Simulation summary

[r2SCAN+rVV10] amorphous zinc germanium indium oxide (Ge/(Zn+Ge+In) = 0.3, In/(Zn+Ge+In) = 0.06) (remark: a learned potential made the glass; this method failed its lab check; its conductivities tend to be low): thermal conductivity at 100 K from Allen-Feldman theory = 0.448 W m⁻¹ K⁻¹, thermal conductivity at 150 K from Allen-Feldman theory = 0.571 W m⁻¹ K⁻¹, thermal conductivity at 200 K from Allen-Feldman theory = 0.651 W m⁻¹ K⁻¹, thermal conductivity at 250 K from Allen-Feldman theory = 0.704 W m⁻¹ K⁻¹, thermal conductivity at 400 K from Allen-Feldman theory = 0.786 W m⁻¹ K⁻¹, thermal conductivity at 500 K from Allen-Feldman theory = 0.810 W m⁻¹ K⁻¹
[r2SCAN+rVV10] amorphous Al76Si24 oxynitride with 48% N (remark: a learned potential made the glass; this method failed its lab check; its conductivities tend to be low): thermal conductivity at 600 K from Allen-Feldman theory = 1.79 W m⁻¹ K⁻¹
[r2SCAN+rVV10] amorphous indium aluminum tin oxide (Al/(In+Al+Sn) = 0.11, Sn/(In+Al+Sn) = 0.09) (remark: a learned potential made the glass; this method failed its lab check; its conductivities tend to be low): thermal conductivity at 600 K from Allen-Feldman theory = 0.873 W m⁻¹ K⁻¹
[r2SCAN+rVV10] a-Ge–Si–Te–Se (46 at.% Ge, 15 at.% Si, 5 at.% Te and 34 at.% Se) (remark: a learned potential made the glass; this method failed its lab check; its conductivities tend to be low): thermal conductivity at 600 K from Allen-Feldman theory = 0.217 W m⁻¹ K⁻¹
[r2SCAN+rVV10] amorphous aluminum magnesium zirconium oxide (Mg/(Al+Mg+Zr) = 0.22, Zr/(Al+Mg+Zr) = 0.12) (remark: a learned potential made the glass; this method failed its lab check; its conductivities tend to be low): thermal conductivity at 600 K from Allen-Feldman theory = 1.60 W m⁻¹ K⁻¹
[r2SCAN+rVV10] amorphous hafnium scandium zirconium aluminum oxide (Sc/(Hf+Sc+Zr+Al) = 0.26, Zr/(Hf+Sc+Zr+Al) = 0.23, Al/(Hf+Sc+Zr+Al) = 0.15) (remark: a learned potential made the glass; this method failed its lab check; its conductivities tend to be low): thermal conductivity at 600 K from Allen-Feldman theory = 1.14 W m⁻¹ K⁻¹
[r2SCAN+rVV10] amorphous Ag18Te82 (remark: a learned potential made the glass; this method failed its lab check; its conductivities tend to be low): thermal conductivity at 600 K from Allen-Feldman theory = 0.176 W m⁻¹ K⁻¹
[r2SCAN+rVV10] amorphous hafnium silicon aluminum oxide (Si/(Hf+Si+Al) = 0.26, Al/(Hf+Si+Al) = 0.19) (remark: a learned potential made the glass; this method failed its lab check; its conductivities tend to be low): thermal conductivity at 100 K from Allen-Feldman theory = 0.347 W m⁻¹ K⁻¹, thermal conductivity at 150 K from Allen-Feldman theory = 0.480 W m⁻¹ K⁻¹, thermal conductivity at 200 K from Allen-Feldman theory = 0.581 W m⁻¹ K⁻¹, thermal conductivity at 250 K from Allen-Feldman theory = 0.657 W m⁻¹ K⁻¹, thermal conductivity at 400 K from Allen-Feldman theory = 0.787 W m⁻¹ K⁻¹, thermal conductivity at 500 K from Allen-Feldman theory = 0.830 W m⁻¹ K⁻¹
[r2SCAN+rVV10] amorphous zirconium niobium hafnium oxide (Nb/(Zr+Nb+Hf) = 0.33, Hf/(Zr+Nb+Hf) = 0.29) (remark: a learned potential made the glass; this method failed its lab check; its conductivities tend to be low): thermal conductivity at 600 K from Allen-Feldman theory = 1.05 W m⁻¹ K⁻¹
[r2SCAN+rVV10] amorphous Ga22Ge15Se63 (remark: a learned potential made the glass; this method failed its lab check; its conductivities tend to be low): thermal conductivity at 100 K from Allen-Feldman theory = 0.165 W m⁻¹ K⁻¹, thermal conductivity at 150 K from Allen-Feldman theory = 0.179 W m⁻¹ K⁻¹, thermal conductivity at 200 K from Allen-Feldman theory = 0.185 W m⁻¹ K⁻¹, thermal conductivity at 250 K from Allen-Feldman theory = 0.188 W m⁻¹ K⁻¹, thermal conductivity at 400 K from Allen-Feldman theory = 0.192 W m⁻¹ K⁻¹, thermal conductivity at 500 K from Allen-Feldman theory = 0.193 W m⁻¹ K⁻¹
[r2SCAN+rVV10] a-SiAlCaON (18 at.% Si, 16.7 at.% Al, 9.2 at.% Ca, 28.1 at.% O and 28.1 at.% N) (remark: a learned potential made the glass; this method failed its lab check; its conductivities tend to be low): thermal conductivity at 100 K from Allen-Feldman theory = 0.481 W m⁻¹ K⁻¹, thermal conductivity at 150 K from Allen-Feldman theory = 0.738 W m⁻¹ K⁻¹, thermal conductivity at 200 K from Allen-Feldman theory = 0.927 W m⁻¹ K⁻¹, thermal conductivity at 250 K from Allen-Feldman theory = 1.06 W m⁻¹ K⁻¹, thermal conductivity at 400 K from Allen-Feldman theory = 1.29 W m⁻¹ K⁻¹, thermal conductivity at 500 K from Allen-Feldman theory = 1.37 W m⁻¹ K⁻¹
[r2SCAN+rVV10] amorphous Zn77Ge13W10 oxide (remark: a learned potential made the glass; this method failed its lab check; its conductivities tend to be low): thermal conductivity at 100 K from Allen-Feldman theory = 0.417 W m⁻¹ K⁻¹, thermal conductivity at 150 K from Allen-Feldman theory = 0.527 W m⁻¹ K⁻¹, thermal conductivity at 200 K from Allen-Feldman theory = 0.597 W m⁻¹ K⁻¹, thermal conductivity at 250 K from Allen-Feldman theory = 0.644 W m⁻¹ K⁻¹, thermal conductivity at 400 K from Allen-Feldman theory = 0.717 W m⁻¹ K⁻¹, thermal conductivity at 500 K from Allen-Feldman theory = 0.739 W m⁻¹ K⁻¹
[r2SCAN+rVV10] amorphous aluminum calcium silicon oxide (Ca/(Al+Ca+Si) = 0.35, Si/(Al+Ca+Si) = 0.13) (remark: a learned potential made the glass; this method failed its lab check; its conductivities tend to be low): thermal conductivity at 100 K from Allen-Feldman theory = 0.514 W m⁻¹ K⁻¹, thermal conductivity at 150 K from Allen-Feldman theory = 0.730 W m⁻¹ K⁻¹, thermal conductivity at 200 K from Allen-Feldman theory = 0.875 W m⁻¹ K⁻¹, thermal conductivity at 250 K from Allen-Feldman theory = 0.975 W m⁻¹ K⁻¹, thermal conductivity at 400 K from Allen-Feldman theory = 1.13 W m⁻¹ K⁻¹, thermal conductivity at 500 K from Allen-Feldman theory = 1.18 W m⁻¹ K⁻¹
[r2SCAN+rVV10] a-SiSe (atomic ratio Si:Se = 10:90) (remark: a learned potential made the glass; this method failed its lab check; its conductivities tend to be low): thermal conductivity at 100 K from Allen-Feldman theory = 0.114 W m⁻¹ K⁻¹, thermal conductivity at 150 K from Allen-Feldman theory = 0.120 W m⁻¹ K⁻¹, thermal conductivity at 200 K from Allen-Feldman theory = 0.122 W m⁻¹ K⁻¹, thermal conductivity at 250 K from Allen-Feldman theory = 0.124 W m⁻¹ K⁻¹, thermal conductivity at 400 K from Allen-Feldman theory = 0.125 W m⁻¹ K⁻¹, thermal conductivity at 500 K from Allen-Feldman theory = 0.125 W m⁻¹ K⁻¹
[r2SCAN+rVV10] a-SiYAlON (29.6 at.% Si, 5.1 at.% Y, 1.8 at.% Al, 51.4 at.% O and 12.1 at.% N) (remark: a learned potential made the glass; this method failed its lab check; its conductivities tend to be low): thermal conductivity at 600 K from Allen-Feldman theory = 1.07 W m⁻¹ K⁻¹
[r2SCAN+rVV10] amorphous silicon calcium aluminum oxide (Ca/(Si+Ca+Al) = 0.4, Al/(Si+Ca+Al) = 0.16) (remark: a learned potential made the glass; this method failed its lab check; its conductivities tend to be low): thermal conductivity at 600 K from Allen-Feldman theory = 0.975 W m⁻¹ K⁻¹
[r2SCAN+rVV10] a-In-Ga-Zn-O (cation ratio In:Ga:Zn = 63:27:10) (remark: a learned potential made the glass; this method failed its lab check; its conductivities tend to be low): thermal conductivity at 100 K from Allen-Feldman theory = 0.445 W m⁻¹ K⁻¹, thermal conductivity at 150 K from Allen-Feldman theory = 0.581 W m⁻¹ K⁻¹, thermal conductivity at 200 K from Allen-Feldman theory = 0.673 W m⁻¹ K⁻¹, thermal conductivity at 250 K from Allen-Feldman theory = 0.736 W m⁻¹ K⁻¹, thermal conductivity at 400 K from Allen-Feldman theory = 0.831 W m⁻¹ K⁻¹, thermal conductivity at 500 K from Allen-Feldman theory = 0.858 W m⁻¹ K⁻¹
[r2SCAN+rVV10] amorphous titanium tantalum lanthanum oxide (Ta/(Ti+Ta+La) = 0.24, La/(Ti+Ta+La) = 0.13) (remark: a learned potential made the glass; this method failed its lab check; its conductivities tend to be low): thermal conductivity at 600 K from Allen-Feldman theory = 1.09 W m⁻¹ K⁻¹
[r2SCAN+rVV10] a-Si–Te–Se (40 at.% Si, 8 at.% Te and 52 at.% Se) (remark: a learned potential made the glass; this method failed its lab check; its conductivities tend to be low): thermal conductivity at 100 K from Allen-Feldman theory = 0.132 W m⁻¹ K⁻¹, thermal conductivity at 150 K from Allen-Feldman theory = 0.148 W m⁻¹ K⁻¹, thermal conductivity at 200 K from Allen-Feldman theory = 0.157 W m⁻¹ K⁻¹, thermal conductivity at 250 K from Allen-Feldman theory = 0.163 W m⁻¹ K⁻¹, thermal conductivity at 400 K from Allen-Feldman theory = 0.172 W m⁻¹ K⁻¹, thermal conductivity at 500 K from Allen-Feldman theory = 0.174 W m⁻¹ K⁻¹
[r2SCAN+rVV10] a-B0.873N0.127:H (21 at.% H, 1.824 g/cm3) (remark: a learned potential made the glass; the alloy has partly unmixed; this method failed its lab check; its conductivities tend to be low): thermal conductivity at 100 K from Allen-Feldman theory = 0.325 W m⁻¹ K⁻¹, thermal conductivity at 150 K from Allen-Feldman theory = 0.516 W m⁻¹ K⁻¹, thermal conductivity at 200 K from Allen-Feldman theory = 0.683 W m⁻¹ K⁻¹, thermal conductivity at 250 K from Allen-Feldman theory = 0.821 W m⁻¹ K⁻¹, thermal conductivity at 400 K from Allen-Feldman theory = 1.08 W m⁻¹ K⁻¹, thermal conductivity at 500 K from Allen-Feldman theory = 1.18 W m⁻¹ K⁻¹
[r2SCAN+rVV10] amorphous tin indium hafnium zinc oxide (In/(Sn+In+Hf+Zn) = 0.23, Hf/(Sn+In+Hf+Zn) = 0.17, Zn/(Sn+In+Hf+Zn) = 0.09) (remark: a learned potential made the glass; this method failed its lab check; its conductivities tend to be low): thermal conductivity at 100 K from Allen-Feldman theory = 0.429 W m⁻¹ K⁻¹, thermal conductivity at 150 K from Allen-Feldman theory = 0.574 W m⁻¹ K⁻¹, thermal conductivity at 200 K from Allen-Feldman theory = 0.677 W m⁻¹ K⁻¹, thermal conductivity at 250 K from Allen-Feldman theory = 0.750 W m⁻¹ K⁻¹, thermal conductivity at 400 K from Allen-Feldman theory = 0.864 W m⁻¹ K⁻¹, thermal conductivity at 500 K from Allen-Feldman theory = 0.899 W m⁻¹ K⁻¹
[r2SCAN+rVV10] amorphous Zn72Ge28 oxide (remark: a learned potential made the glass; this method failed its lab check; its conductivities tend to be low): thermal conductivity at 600 K from Allen-Feldman theory = 0.768 W m⁻¹ K⁻¹
[r2SCAN+rVV10] a-Si0.66N0.34:H (6 at.% H, 2.383 g/cm3) (remark: a learned potential made the glass; this method failed its lab check; its conductivities tend to be low): thermal conductivity at 100 K from Allen-Feldman theory = 0.401 W m⁻¹ K⁻¹, thermal conductivity at 150 K from Allen-Feldman theory = 0.573 W m⁻¹ K⁻¹, thermal conductivity at 200 K from Allen-Feldman theory = 0.683 W m⁻¹ K⁻¹, thermal conductivity at 250 K from Allen-Feldman theory = 0.756 W m⁻¹ K⁻¹, thermal conductivity at 400 K from Allen-Feldman theory = 0.864 W m⁻¹ K⁻¹, thermal conductivity at 500 K from Allen-Feldman theory = 0.897 W m⁻¹ K⁻¹
[r2SCAN+rVV10] amorphous Sb21Ag15Te56Se8 (remark: a learned potential made the glass; this method failed its lab check; its conductivities tend to be low): thermal conductivity at 100 K from Allen-Feldman theory = 0.163 W m⁻¹ K⁻¹, thermal conductivity at 150 K from Allen-Feldman theory = 0.170 W m⁻¹ K⁻¹, thermal conductivity at 200 K from Allen-Feldman theory = 0.172 W m⁻¹ K⁻¹, thermal conductivity at 250 K from Allen-Feldman theory = 0.173 W m⁻¹ K⁻¹, thermal conductivity at 400 K from Allen-Feldman theory = 0.175 W m⁻¹ K⁻¹, thermal conductivity at 500 K from Allen-Feldman theory = 0.175 W m⁻¹ K⁻¹
[r2SCAN+rVV10] a-B0.534N0.466:H (12 at.% H, 2.816 g/cm3) (remark: a learned potential made the glass; the glass is under strong stress; this method failed its lab check; its conductivities tend to be low): thermal conductivity at 600 K from Allen-Feldman theory = 2.82 W m⁻¹ K⁻¹
[r2SCAN+rVV10] a-Ge–Sb–Se (15 at.% Ge, 20 at.% Sb and 65 at.% Se) (remark: a learned potential made the glass; this method failed its lab check; its conductivities tend to be low): thermal conductivity at 100 K from Allen-Feldman theory = 0.132 W m⁻¹ K⁻¹, thermal conductivity at 150 K from Allen-Feldman theory = 0.140 W m⁻¹ K⁻¹, thermal conductivity at 200 K from Allen-Feldman theory = 0.143 W m⁻¹ K⁻¹, thermal conductivity at 250 K from Allen-Feldman theory = 0.145 W m⁻¹ K⁻¹, thermal conductivity at 400 K from Allen-Feldman theory = 0.147 W m⁻¹ K⁻¹, thermal conductivity at 500 K from Allen-Feldman theory = 0.148 W m⁻¹ K⁻¹
[r2SCAN+rVV10] amorphous Al61Ti29La10 oxide (remark: a learned potential made the glass; this method failed its lab check; its conductivities tend to be low): thermal conductivity at 100 K from Allen-Feldman theory = 0.483 W m⁻¹ K⁻¹, thermal conductivity at 150 K from Allen-Feldman theory = 0.750 W m⁻¹ K⁻¹, thermal conductivity at 200 K from Allen-Feldman theory = 0.954 W m⁻¹ K⁻¹, thermal conductivity at 250 K from Allen-Feldman theory = 1.10 W m⁻¹ K⁻¹, thermal conductivity at 400 K from Allen-Feldman theory = 1.35 W m⁻¹ K⁻¹, thermal conductivity at 500 K from Allen-Feldman theory = 1.43 W m⁻¹ K⁻¹
[r2SCAN+rVV10] a-Ge–Se–S (6 at.% Ge, 37 at.% Se and 57 at.% S) (remark: a learned potential made the glass; this method failed its lab check; its conductivities tend to be low): thermal conductivity at 100 K from Allen-Feldman theory = 0.117 W m⁻¹ K⁻¹, thermal conductivity at 150 K from Allen-Feldman theory = 0.123 W m⁻¹ K⁻¹, thermal conductivity at 200 K from Allen-Feldman theory = 0.126 W m⁻¹ K⁻¹, thermal conductivity at 250 K from Allen-Feldman theory = 0.127 W m⁻¹ K⁻¹, thermal conductivity at 400 K from Allen-Feldman theory = 0.129 W m⁻¹ K⁻¹, thermal conductivity at 500 K from Allen-Feldman theory = 0.129 W m⁻¹ K⁻¹
[r2SCAN+rVV10] amorphous As14Te74Se12 (remark: a learned potential made the glass; this method failed its lab check; its conductivities tend to be low): thermal conductivity at 100 K from Allen-Feldman theory = 0.132 W m⁻¹ K⁻¹, thermal conductivity at 150 K from Allen-Feldman theory = 0.136 W m⁻¹ K⁻¹, thermal conductivity at 200 K from Allen-Feldman theory = 0.138 W m⁻¹ K⁻¹, thermal conductivity at 250 K from Allen-Feldman theory = 0.138 W m⁻¹ K⁻¹, thermal conductivity at 400 K from Allen-Feldman theory = 0.139 W m⁻¹ K⁻¹, thermal conductivity at 500 K from Allen-Feldman theory = 0.139 W m⁻¹ K⁻¹
[r2SCAN+rVV10] a-SiAlON (30.8 at.% Si, 11.4 at.% Al, 15.6 at.% O and 42.2 at.% N) (remark: a learned potential made the glass; this method failed its lab check; its conductivities tend to be low): thermal conductivity at 600 K from Allen-Feldman theory = 1.75 W m⁻¹ K⁻¹
[r2SCAN+rVV10] a-Ge–As–Te–Se (28 at.% Ge, 31 at.% As, 16 at.% Te and 25 at.% Se) (remark: a learned potential made the glass; this method failed its lab check; its conductivities tend to be low): thermal conductivity at 100 K from Allen-Feldman theory = 0.136 W m⁻¹ K⁻¹, thermal conductivity at 150 K from Allen-Feldman theory = 0.144 W m⁻¹ K⁻¹, thermal conductivity at 200 K from Allen-Feldman theory = 0.147 W m⁻¹ K⁻¹, thermal conductivity at 250 K from Allen-Feldman theory = 0.149 W m⁻¹ K⁻¹, thermal conductivity at 400 K from Allen-Feldman theory = 0.151 W m⁻¹ K⁻¹, thermal conductivity at 500 K from Allen-Feldman theory = 0.151 W m⁻¹ K⁻¹
[r2SCAN+rVV10] amorphous Si50P26B24 oxide (remark: a learned potential made the glass; the cells have voids; this method failed its lab check; its conductivities tend to be low): thermal conductivity at 600 K from Allen-Feldman theory = 0.936 W m⁻¹ K⁻¹